formula & case & theory & remark & result \\
\hline
amorphous indium-gallium oxide (1:5 In:Ga) & O atom (bonded to 3 Ga; 1.96 Å from the defect) at interstitial H (charge +1; as a hydroxyl; nearest metals Ga at 2.4 Å, Ga at 2.5 Å, Ga at 2.6 Å, Ga at 2.8 Å and Ga at 3.1 Å) & r2SCAN meta-GGA & such values missed their lab check; a learned potential made the glass; includes a lasting rearrangement of the glass & C_Q(¹⁷O) 5.38 MHz; EFG asymmetry parameter η 0.07 \\
amorphous indium-zinc oxide (1:3 In:Zn) & O atom (bonded to 2 In and 2 Zn at 2.10 to 2.20 Å), defect-free, quenched sample 5 & HSE06 on r2SCAN geometries & such values missed their lab check; a learned potential made the glass & C_Q(¹⁷O) 3.49 MHz \\